First-principles data

reaction Ir(MeCp)(cod)* → Ir(cod)* + (MeCp)* on Ir(211) precovered with 7.7 O per nm², 1.82 nm² cell, cod: 1,5-cyclooctadiene by r2SCAN+rVV10//rev-vdW-DF2 (remark: the same calculation in rev-vdW-DF2 missed its lab check on clean surfaces' barriers; the top lies below the separated reactants or products) => ETS − E(gas-phase reactant) -2.91 eV
amorphous mixed oxide of indium, gallium and zinc in the atomic proportions 2:1:3, Zn atom (bonded to 4 O; 3.00 Å from the defect) (the lower in coupling of 2 such) at interstitial H (charge -1; as a hydroxyl; nearest metals In at 2.5 Å, In at 2.5 Å, Zn at 2.9 Å, In at 2.9 Å and Zn at 3.0 Å) by r2SCAN (remark: such values missed their lab check; a learned potential made the glass; metals trap two of the electrons, and in HSE06 such forms are almost never as stable as charge +1; includes a lasting rearrangement of the glass) => ⁶⁷Zn C_Q -15.6 MHz, EFG asymmetry parameter η 0.72
single indium adatom at a close-packed step of Rh(100) by RPBE (remark: the same calculation in r2SCAN+rVV10 missed its lab check on metal adatoms) => adsorption energy at the step foot, relative to the free atom (negative = bound) -3.629 eV
monolayer MoS₂ with 2.9 H per nm² adsorbed, reaction 1/2 H2(g) → H(surface), surface unit cell of 1.40 nm² by HSE06//r2SCAN+rVV10 (remark: not checked against measurements; a rebuilt layer, which a real surface needn't reach) => mean energy of reaction for building up this coverage from zero 1.08 eV, average reaction energy from 1.4 per nm² to this coverage 0.83 eV
C (Fd3̄m, #227), substitutional Al neighboring substitutional B (Al_C–B_C), charge -1, spin 1/2, about C3v symmetry, nucleus: C with 4 C at 1.51 to 1.56 Å, 4.23 Å from the atom with the most spin, mean of 3 alike by r2SCAN on HSE06 geometries (remark: in a test radical the isotropic part was over 25% off the all-electron value) => ¹³C isotropic hyperfine parameter a_iso 3.67 MHz, b(¹³C) (where A∥ = a + 2b) 1.23 MHz
amorphous Ga-Zn-O with Ga:Zn = 1:1, O atom (bonded to 2 Ga and 1 Zn; 2.99 Å from the defect) at an O vacancy holding two H (charge +2; as one H on metal and a hydroxyl; the missing O was bonded to 2 Ga and 1 Zn; nearest metals Ga at 1.7 Å, Ga at 1.9 Å, Zn at 2.3 Å, Zn at 2.7 Å and Ga at 3.4 Å) by HSE06 on r2SCAN geometries (remark: such values missed their lab check; a learned potential made the glass) => ¹⁷O quadrupolar coupling constant C_Q 6.13 MHz
gas-phase protolysis Ni(EtCp)2 + HCOOH → Ni(EtCp)(HCOO) + EtCpH, EtCpH: 1-ethylcyclopentadiene by r2SCAN-D4//ωB97X-D3(BJ) (remark: the same calculation in ωB97M-V missed its lab check on activation energies; the saddle lies below the separated products) => activation enthalpy ΔH‡ at 298 K for the triplet pathway from isolated reactants 38.2 kJ mol⁻¹
polar o-HfO₂ with 6.25% of the cations replaced by Sn, (001) layer under equibiaxial strain of 0%, one Hf₃₀Sn₂O₆₄ special quasi-random cell, domain-wall-free switching through Pbcm with oxygen displaced across the cation layers by r2SCAN+rVV10 => mean anion displacement between the two polarization states, relative to the cations 0.701 Å, mean effective charge of an anion over its switching displacement -2.05 e
AlRu (Pm3̄m, #221), In-for-Al substitution (In_Al) by r2SCAN => In Bader charge 0.53 e, In site moment, m(In) 0 μ_B, minimum In-Ru distance 2.65 Å, minimum In-Al distance 3.00 Å
N_O with added H near the a-Al₂O₃/a-In₃GaZn₂O₈ interface, 2.4 Å into the a-In₃GaZn₂O₈ from interface 1 by HSE06 (remark: one site in one model; the passivant doesn't stay bonded at the defect; its depth differs with its charge; this method missed its lab check) => isotropic N-14 hyperfine coupling constant of the atom with the largest spin density, charge state +5 45.2 MHz
Pt(CH2CHCH2)(CH2CHCH) adsorbed on Pt(111) by rev-vdW-DF2 => shortest bond between an Pt atom of the adsorbate and an Pt atom of the surface 2.60 Å, nearest-neighbour C_ads–Pt_surf distance 2.08 Å, d_max(Pt-C) within the adsorbate 2.19 Å, longest intra-adsorbate C-C bond length 1.47 Å
clean InN(0001)-2×2 with In adatoms, reaction Zn(C2H5)2(g) → ZnC2H5* + C2H5* (dissociative adsorption; ZnC2H5 goes to the In rest atom and C2H5 to the In adatom) at an adatom and the nearest rest atom (bare In and bare In), 1.30 nm² cell by RPBE//r2SCAN+rVV10 (remark: not checked against measurements; an electron probably moves on adsorption; its electronic state is in doubt; the surface has already gained unpaired spins) => E_ads before reaction (negative = bound) 0.19 eV
(2×1)-reconstructed Ge(100) surface with each dimer atom capped by one H, N atom (in C6H18N3Ti; bonded to 2 C and Ti; one of 3 alike) of the adsorbed product of the step Ge-H* + Ti(NMe2)4 → Ge-Ti(NMe2)3* + HNMe2, surface concentration Γ = 0.78 nm⁻² by r2SCAN ΔSCF on r2SCAN+rVV10 geometries (remark: not checked against measurements; the product may have lower forms) => N 1s binding energy shift relative to N bonded to 2 C and Ti in gas-phase TDMAT 0.07 eV, initial-state part of the N 1s shift (relative to N bonded to 2 C and Ti in gaseous Ti(NMe2)4) 1.42 eV, final-state (screening) part of the N 1s shift (relative to N bonded to 2 C and Ti in gaseous Ti(NMe2)4) -1.35 eV
fluorinated monoclinic-phase ZrO₂(1̄11), surface F density 18.0 nm⁻², etch step HBr(g) → Br (on 1 Zr) + H (on 1 O), with the surface's Zr-F and Zr-F formed, and O-Zr and Zr-F parted (HBr splitting its H-Br bond, starting over Zr and O), 1.33 nm² supercell by HSE06-D3(BJ)//r2SCAN+rVV10 (remark: not checked against measurements; the surface is metastable, as it has a lower form) => adsorption energy E_ads before reaction (negative = exothermic) -0.40 eV, ΔE_rxn from isolated reactants to product 0.49 eV
reaction Ti(CH3NCH2)(N(CH3)2)Cl2* → Ti(N(CH3)2)Cl2* + CH3NCH2* on Si/Ti-terminated Ti5Si3(0001) by harmonic transition-state theory on r2SCAN+rVV10//rev-vdW-DF2 (remark: the same calculation in rev-vdW-DF2 missed its lab check on barriers; run without spin, with rev-vdW-DF2's change with spin added; the program warned about an electronic state) => log10 kf(200 °C) in s⁻¹ 11.8, log10 kf(300 °C) in s⁻¹ 11.9, log10 kf(400 °C) in s⁻¹ 12.1, log10(k_rev/s⁻¹) at 300 °C, per site at unit coverages 1.6
the gas-phase protolysis SiF4 + (CH3)3CNH2 → SiF3NHC(CH3)3 + HF by r2SCAN-D4//ωB97X-D3(BJ) (remark: the same calculation in ωB97M-V missed its lab check on activation energies) => H(TS) − H(separated reactants) at 298 K on the singlet (S = 0) surface 79.1 kJ mol⁻¹
amorphous In-Ga-O with In:Ga = 1:2, O atom (bonded to 1 In and 2 Ga at 1.85 to 2.16 Å) (the higher in coupling of 2 such), melt-quench model no. 6, without defects by r2SCAN (remark: such values missed their lab check; a learned potential made the glass) => ¹⁷O quadrupolar coupling constant C_Q 4.70 MHz, EFG asymmetry parameter η 0.70
gaseous IrClBr, name: bromochloroiridium by binary-encounter-Bethe (BEB) theory on G0W0 levels//ωB97X-D3(BJ) (remark: not checked against measurements) => electron-impact total ionization cross section (TICS) at 10 eV 0.0147 Å², electron-impact total ionization cross section (TICS) at 12 eV 0.527 Å², electron-impact total ionization cross section (TICS) at 15 eV 2.61 Å², electron-impact total ionization cross section (TICS) at 20 eV 6.01 Å², electron-impact total ionization cross section (TICS) at 30 eV 10.1 Å², electron-impact total ionization cross section (TICS) at 50 eV 13.1 Å²
SiO₂-on-silicon system with (110) substrate orientation, O atom (bonded to 2 Si at 1.61 to 1.63 Å with an angle of 160°; 3.5 Å from the defect's centre; 2.8 Å into the amorphous SiO2 from the interface) at a Si dangling bond (backed by two O and one Si) with added SH (charge 0; 2.1 Å into the amorphous SiO2 from the interface) in a stack by HSE06 ΔSCF (remark: atoms' shifts narrowly missed their lab check; one small model of the interface) => EB − ⟨EB⟩ for O 1s (average taken inside the amorphous SiO₂ without the defect) -0.05 eV
NbSi2 (P6222), Cr on Nb's site by PBEsol on r2SCAN geometries (remark: not checked against measurements) => solution energy of Cr relative to bulk Cr and bulk Nb 1.29 eV
β-Ga₂O₃ (C2/m, #12), Ca-for-Ga substitution neighboring a F-for-O substitution (Ca_Ga–F_O), charge +1, spin 1/2, on the O site with 3 Ga at a mean 1.91 Å and the Ga site with 6 O at a mean 2.00 Å, about C1 symmetry, nucleus: F with 2 Ga at 1.90 to 2.18 Å and 1 Ca at 2.24 Å, part of the defect, 3.58 Å from the atom with the most spin by PBEsol on HSE06 geometries => integrated spin magnetization in the atom's Voronoi volume 0.000 electrons
CH₃NCH on the Al-terminated (110) surface of D0₂₃ ZrAl₃ by rev-vdW-DF2 (remark: this method missed its lab check) => reaction energy to form it from the gases CH₄, NH₃ and H₂ 1.64 eV
amorphous In-Zn oxide (In:Zn = 2:1), O atom (bonded to 3 In at 2.05 to 2.15 Å), defect-free, quenched sample 6 by HSE06 on r2SCAN geometries (remark: such values missed their lab check; a learned potential made the glass) => ¹⁷O quadrupolar coupling constant C_Q 3.41 MHz
ζ-Nb₂O₅, Zn-for-Nb substitution (Zn_Nb) by DD-RSH-CAM => nearest-neighbor Zn-O distance (charge state 0) 1.97 Å, off-center distance of the Zn dopant, charge state 0 0.50 Å, nearest-neighbor Zn-O distance (charge state -3) 1.97 Å, off-center distance of the Zn dopant, charge state -3 0.08 Å